Calculated properties

SiH2Cl on Si-terminated C54 TiSi2(111) with 8.8 preadsorbed Br atoms per nm², 1.36 nm² surface supercell by r2SCAN+rVV10//rev-vdW-DF2 (remark: the same calculation in rev-vdW-DF2 missed its lab check on clean surfaces; the surface itself rearranges; the layer has a lower arrangement that the search missed; the search may have missed a lower arrangement of the layer; may include a further rebuilding of the surface; the layer is metastable) => formation energy relative to SiH4(g), HCl(g) and H2(g) -0.56 eV, change in adsorbate binding energy from the clean surface (positive = weakened, negative = strengthened) 0.78 eV
fourth intermediate in the aqueous cleavage of the Ge-O bond of Ge(OH)3-OSiH3 (a cluster model of SiGe's oxide) by two HF, 3 further explicit waters, etchant at 1 mol/L, its parts already together, associative path; at this point: adduct by B3LYP-D4/C-PCM => d(Ge–O) for the bond to the leaving group 2.020 Å
wurtzite AlN, Mg(Al) center, lowest-energy configuration for each charge state by HSE (remark: not checked against measurements) => defect relaxation volume in charge state -1 at EF = E_VBM 5.0 Å^3, V_rel (q = -1, EF = CBM) -2.0 Å^3, sensitivity of the defect formation energy to biaxial tensile strain in the (001) plane, charge state -1, electron chemical potential at the VBM -219 meV/%, formation energy strain slope, uniaxial tension ∥ [100], q = -1, EF − E_VBM = 0 -78 meV/%
amorphous multicomponent oxide with In, Ga and Zn cations in a mole ratio of 1:3:2, Zn atom (bonded to 4 O at 1.92 to 2.08 Å), quenched, defect-free, sample ID 3 by HSE06 on r2SCAN geometries (remark: such values missed their lab check; a learned potential made the glass) => electric quadrupole interaction constant C_Q(⁶⁷Zn) 17.6 MHz
BBB(ads) → B2(ads) + B(ads) on the Ir(211) surface by harmonic transition-state theory on RPBE//rev-vdW-DF2 (remark: the saddle has no imaginary mode on a rigid slab; the surface itself rearranges; the barrier may be too low, as DFT didn't follow the whole path) => lg(k_fwd/s⁻¹) at 200 °C 11.9, lg(k_fwd/s⁻¹) at 300 °C 12.0, lg(k_fwd/s⁻¹) at 400 °C 12.1, log10 of the reverse rate constant in s⁻¹ at 300 °C, per site at unit coverages 4.5
clean vicinal Si(001)-2×1 with rebonded SB steps, reaction Si2H6(g) → Si2H5* + H* (dissociative adsorption) at the two atoms of the upper terrace's last dimer (bare Si and bare Si), surface cell area 4.73 nm² by RPBE//r2SCAN+rVV10 (remark: r2SCAN+rVV10 missed its lab check on barriers; the steps were kept buckled, though a level form with spins is lower in some methods) => forward reaction barrier from the adsorbed state 0.12 eV, relative energy of the transition state (zero = separated reactants) 0.21 eV, reverse barrier 1.80 eV, overall activation energy, largest rise from any state to a later one 0.21 eV
Hf0.5Zr0.5O2:Y (Pca2₁, 6.25% cation-site substitution, 1.56% of O sites vacant for charge balance), (111) layer strained biaxially by 0%, random alloy modelled by a single Hf15Zr15Y2O63 SQS, no domain walls, long axis as 1 and polarization direction as 3, fluorite taken as the nonpolar reference by GGA-PBEsol (remark: not checked against measurements) => elastic stiffness constant C11 361 GPa, elastic stiffness constant C22 372 GPa, elastic stiffness constant C33 369 GPa, elastic stiffness constant C23 126 GPa, elastic stiffness constant C13 116 GPa, elastic stiffness constant C12 147 GPa
wurtzite ZnO, Au(Zn) center by DD-RSH-CAM => nearest-neighbour distance dNN of Au (neighbour: O), charge +3 1.95 Å, displacement of Au from the lattice site in charge state +3 1.16 Å, nearest-neighbour distance dNN of Au (neighbour: O), charge +1 1.98 Å, displacement of Au from the lattice site in charge state +1 0.48 Å, nearest-neighbour distance dNN of Au (neighbour: O), charge 0 2.03 Å, displacement of Au from the lattice site in charge state 0 0.52 Å
the aqueous equilibrium [In(H2O)6]³⁺ + Cl⁻ ⇌ [InCl(H2O)5]²⁺ + H2O by ωB97M-V/SMD//B3LYP-D4 with no outer waters (remark: this method missed its lab check; the method's mean absolute error on like measurements is 8.1 log units) => log10 K_assoc at T = 25 °C 14.0, ΔG° of reaction at 25 °C -79.8 kJ mol⁻¹
wurtzite GaN containing 8.33 at.% scandium relative to total cations, (0001) thin film, in-plane biaxial strain +2%, one Ga44Sc4N48 quasirandom supercell, homogeneous ferroelectric switching along the path through the planar h-BN-like configuration by GGA-PBEsol (remark: not checked against measurements) => energy barrier to polarisation reversal, ΔEb 392.5 meV per formula unit, E_reversed − E_initial (dopants fixed in place) 0.0 meV per formula unit
CH3CHO* → CH3CO* + H* step on ruthenium/silicon-terminated CsCl-type RuSi(110) by harmonic transition-state theory on r2SCAN+rVV10//rev-vdW-DF2 (remark: the same calculation in rev-vdW-DF2 missed its lab check on barriers) => lg(k_fwd/s⁻¹) at 200 °C 11.3, lg(k_fwd/s⁻¹) at 300 °C 11.7, lg(k_fwd/s⁻¹) at 400 °C 12.0, log10 of the reverse rate constant in s⁻¹ at 300 °C, per site at unit coverages 7.9, log10 of the reactive uptake coefficient per gas-surface collision at T = 300 °C -0.2
Ta vacancy in amorphous Ru37Ta37N26, arithmetic mean over sites by RPBE on r2SCAN geometries (remark: not checked against measurements; a learned potential made the glass; only 2 sites gave a value; sites were chosen for an easy hop of the host's atom) => migration barrier for a neighbouring Ta atom jumping into the vacancy 1.50 eV
electron-induced heterolysis RhH(PF3)3 → RhH(PF3)2⁺ + PF3⁻ in the gas phase by ωB97M-V//ωB97X-D3(BJ) (remark: not checked against measurements) => thermodynamic threshold energy at 0 K 9.94 eV
diamond-cubic Ge, v(Ge) center, overall spin moment 2 μB when the defect charge is -2, 1 μB when it is -3 by HSE (remark: the spin is unsure) => charge-state transition level (2-/3-) referenced to the VBM 0.59 eV, charge-state transition level (2-/3-) under the CBM 0.20 eV
aluminum and vanadium co-doped HfO2, monoclinic P21/c polymorph, 3.12% and 3.12% of cation sites respectively, zero pressure, one Hf30AlVO64 SQS by GGA-PBEsol => average low-frequency dielectric constant at constant strain 20.8, smallest principal component of the clamped static dielectric tensor 15.8, intermediate principal static dielectric constant at constant strain 21.2, largest principal low-frequency dielectric constant, clamped (fixed strain) 25.4
the gas-phase reaction Mo(OiPr)4 → Mo(OiPr)3 + OiPr by a collision-limit estimate on ωB97M-V//PBE0-D3(BJ) (remark: not checked against measurements; a ground state's spin is unsure) => log₁₀ of the upper-bound high-pressure-limit rate coefficient in s⁻¹ at 200 °C -15.2, log₁₀ of the upper-bound high-pressure-limit rate coefficient in s⁻¹ at 300 °C -9.0, log₁₀ of the upper-bound high-pressure-limit rate coefficient in s⁻¹ at 400 °C -4.6
the gas-phase reaction Si3H8 + HF → SiH(SiH3)2F + H2 by CCSD(T)//PBE0-D3(BJ) (remark: not checked against measurements; the barrier from the reactants' complex may be much higher) => one-step activation enthalpy at 298 K relative to the separated reactants 143.2 kJ mol⁻¹
dicobalt hexacarbonyl tert-butylacetylene adsorbed on bare monoclinic ZrO2(-111), coverage 0.75 per nm², intact by r2SCAN+rVV10 (remark: at best metastable, as a reacted form is lower in r2SCAN+rVV10) => surface deformation energy 1.55 eV, E(adsorbate in adsorbed geometry) − E(relaxed free adsorbate) 1.89 eV, interaction energy between the deformed adsorbate and the deformed surface -5.28 eV, ΔEc,nl on adsorption (nonlocal dispersion term) -0.82 eV
a-Si3N4 with 4.3 NH2/nm² and 4.3 NH/nm², reaction [C5H7O2]* + Mo(MeCp)(CO)2(NO) → [C5H7O2]Mo(MeCp)(CO)(NO)* + CO (Mo(MeCp)(CO)2(NO) = dicarbonyl(methylcyclopentadienyl)(nitrosyl)molybdenum) at a full inhibitor layer of acetylacetone (enol) (bound by Hacac + NH2* → C5H7O2* + NH3; 3.4 per nm²), less one molecule per cell,, 10 Pa gas pressure, 1.16 nm² cell by transition-state theory on optB88-vdW//r2SCAN+rVV10 (remark: not checked against measurements; its edge-sharing tetrahedra may be unusually reactive; one patch of a glass that a learned potential made; the slab has a lower form; with estimated vibrations) => Arrhenius-form activation energy for release of the gaseous product from the surface at 250 °C 0.24 eV, 250 °C desorption rate constant of the gaseous product, as log10(k/s⁻¹) 11.5
Hf0.5Zr0.5O2:(Y,Ta) in the polar Pca2₁ phase, on 6.25% and 6.25% of cation sites respectively, (001) film, equibiaxial strain -2%, one SQS realization, cell contents Hf14Zr14Y2Ta2O64 by r2SCAN+rVV10 => mean Bader net atomic charge on yttrium 2.24 e, mean Bader net atomic charge on hafnium 2.72 e, mean Bader net atomic charge on zirconium 2.69 e, mean Bader net atomic charge on tantalum 3.04 e, mean Bader net atomic charge on oxygen -1.35 e
α-Al2O3 (No. 167), Gd(Al) center, neutral charge state by HSE06 (partly with r2SCAN force constants) + T-matrix (remark: not checked against measurements) => phonon-scattering resonance frequency f_res 2.9 THz
SiMe3Cl adsorbed on α-cristobalite SiO2(101) with 2.4 OSiMe3 and 2.4 OH per nm², coverage 0.61 per nm², intact by r2SCAN+rVV10 (remark: not checked against measurements; one of several forms of this termination) => adsorption energy, negative when adsorption is favourable -0.40 eV
ZrAs (Fm-3m), r2SCAN structure by LAK (remark: the lattice has imaginary phonons at 295 K in one or more functionals) => product of bulk resistivity and electron mean free path, ρ₀λ, for constant mean free path 10.3 ×10⁻¹⁶ Ω m²
amorphous GaZnO_x (Ga/Zn = 2/1), Ga atom (bonded to 4 O at 1.83 to 1.91 Å) (the lower in coupling of 2 such), quenched, defect-free, sample ID 2 by r²SCAN (remark: such values missed their lab check; a learned potential made the glass) => C_Q(⁷¹Ga) -21.0 MHz, electric field gradient asymmetry parameter 0.19
elementary step MoO2Cl* + * → MoOCl* + O* on Mo3Si(110) with Si termination by r2SCAN+rVV10//rev-vdW-DF2 (remark: this method puts whole depositions too far uphill) => reaction energy with each species adsorbed separately 0.15 eV
O_i defect in amorphous In-Ga-Zn oxide, cation ratio In:Ga:Zn = 3:1:1, charge state q = -1, O with In neighbors at 2.10 Å, 2.22 Å and 2.25 Å by r²SCAN (remark: a learned potential made the glass) => QTAIM charge of that O atom -1.03 e
low-density a-InGaZnO4 (ρ = 5.24 g/cm³), In atom (bonded to 6 O; 3.62 Å from the defect) at interstitial H (charge +1; as a hydroxyl; nearest metals Zn at 2.6 Å, Zn at 2.6 Å, In at 2.8 Å, In at 2.9 Å and Ga at 3.2 Å) by LAK on r2SCAN geometries (remark: such values missed their lab check, which had only other elements; a learned potential made the glass) => ¹¹⁵In C_Q 125 MHz
single chlorine solute atom on a substitutional site 3.9 Å below the (100) surface of palladium by RPBE on rescaled rev-vdW-DF2 geometries (remark: the same calculation in rev-vdW-DF2 missed its lab check on pure metals) => E_f(Cl_Pd) vs. HCl(g) − 0.5 H2(g) and solid Pd 2.48 eV
the gas-phase dissociative electron attachment e⁻ + Hf(NH2)(NMe2)2 → Hf(NMe2)2⁻ + NH2 by B2GP-PLYP-D3(BJ)//ωB97X-D3(BJ) (remark: not checked against measurements) => thermodynamic threshold energy at 0 K 4.32 eV
scandium-doped tetragonal ZrO2 (space group P42/nmc) with Sc on 6.25% of its cation sites and compensating vacancies on 1.56% of its O sites, coherent with the (001) plane of the polar phase at +1% biaxial strain, in its own most stable orientation, one SQS supercell (Zr30Sc2O63) by r2SCAN+rVV10 (remark: this method missed its lab check; functionals disagree widely) => average low-frequency dielectric constant at constant strain 64.5, zero-frequency out-of-plane permittivity, strain-clamped, with in-plane fourfold axis 79.7, smallest principal component of the clamped static dielectric tensor 18.7, intermediate principal static dielectric constant at constant strain 75.5, largest principal low-frequency dielectric constant, clamped (fixed strain) 99.3
interstitial H in amorphous In-Ga oxide (In:Ga = 2:1), Fermi level at the conduction band minimum, against ½H2 by DD-PBE0 (remark: a learned potential made the glass; not checked against measurements; some of its traps are shallow in r2SCAN, and may ionise in a larger cell) => root-mean-square deviation of the formation energy from its site average, charge -1 0.41 eV
amorphous multicomponent oxide with In, Ga and Zn cations in a mole ratio of 1:1:2, O atom (neighbours Ga at 1.85 Å (which has 4 O), In at 2.08 Å (5 O), In at 2.19 Å (4 O); 3.57 Å from the defect) at an O vacancy (charge 0; the missing O was bonded to 1 In, 1 Ga and 2 Zn; nearest metals Zn at 1.6 Å, In at 1.9 Å, Zn at 2.3 Å, Ga at 2.5 Å and Zn at 3.2 Å) by LAK on r2SCAN geometries (remark: such values missed their lab check; a learned potential made the glass; it may ionize in a larger cell; includes a lasting rearrangement of the glass) => nuclear quadrupole coupling constant C_Q of ¹⁷O 3.98 MHz, electric field gradient asymmetry parameter 0.62